Simulation summary

TPSS gives Mg3OSe2 in Immm, orthorhombic a mh* (harmonic average over directions) of 0.547 m₀ and a median ħω of optical transitions of 6.293 eV.
PET-OMat-S (machine-learned potential) gives MnCr2TiSe6 in R3 a formation energy of -0.6 eV per atom.
HSE06 gives Ni2Y7TeSe in Imm2, orthorhombic (-1% [001] uniaxial strain) an atomic volume of 26 Å^3/atom.
HSE06 gives Bi2CuK5 in R-3m, rhombohedral a computed VBM–CBM gap of 0.7 eV.
HSE06 predicts that InSbF6 in C2/m, monoclinic (-3% [100] uniaxial strain) has a largest In–ligand distance in the first coordination shell of 2.089 angstrom and a mean ε_trans of 0.451 %.
PBEsol+D3(BJ) predicts that C18H8N4Se2 in C2/m, monoclinic (pressure: 1 GPa) has a D(E) averaged from about 0.4 eV below to about 0.4 eV above EF of 0.179 states/eV per atom.
PBEsol predicts that Hf7AlC2N2 in Pmm2 (at 4 GPa) has a computed VBM–CBM gap of 0.0 eV.
HSE06 predicts that AgCuCo6 in Pmm2, orthorhombic (pressure: 2.5 GPa) has a computed VBM–CBM gap of 0.0 eV.